First-principles data

According to r2SCAN ΔSCF, a sulfur monovacancy next to a tungsten monovacancy in 2H-WS2 in P6_3/mmc (2H polytype, at the measured lattice, charge 0, atom: S with 3 W at 2.35 to 2.43 Å, 3.1 Å from the defect) (remark: such values missed their lab check, which had only other elements) has a change in sulfur 2p binding energy from its perfect-crystal value of 0.24 eV, an initial-state contribution to the S 2p core-level shift relative to the perfect crystal of 0.29 eV and a core-hole screening component of the sulfur 2p XPS chemical shift vs. the defect-free crystal of -0.05 eV.

At the PBEsol ΔSCF on r2SCAN geometries level, a substitutional carbon impurity at the sulfur site next to a sulfur monovacancy in 2H-MoS2 in P6_3/mmc (2H polytype, at the measured lattice, charge 0, atom: S with 3 Mo at 2.38 to 2.42 Å, 3.3 Å from the defect) (remark: such values missed their lab check, which had only other elements) shows a change in sulfur 2p binding energy from its perfect-crystal value of 0.02 eV.

At the r2SCAN ΔSCF level, a substitutional germanium impurity at the silicon site next to a substitutional sulfur impurity at the oxygen site in quartz (SiO2) in P3_221 (charge 0, atom: S with 1 Si at 2.08 Å and 1 Ge at 2.14 Å, part of the defect) (remark: such values missed their lab check, which had only other elements) shows a S 2p core-level binding energy shift relative to substitutional S on the O site in charge state 0 of 0.32 eV, a S 2p BE shift due to initial-state effects, relative to the S-on-O defect at q = 0 of 0.50 eV and a final-state contribution to the S 2p core-level shift relative to S on the O site in charge state 0 of -0.18 eV.

According to PBEsol ΔSCF on r2SCAN geometries, S on Si's site next to interstitial H in diamond cubic Si in Fd-3m (charge +1, atom: S with 3 Si at 2.33 Å, part of the defect) (remark: such values missed their lab check, which had only other elements; one k-point can split like atoms by about 0.3 eV; less sure, as charge may have moved towards the hole) has a S 2p core-level binding energy shift relative to substitutional S on the Si site in charge state 0 of 0.49 eV.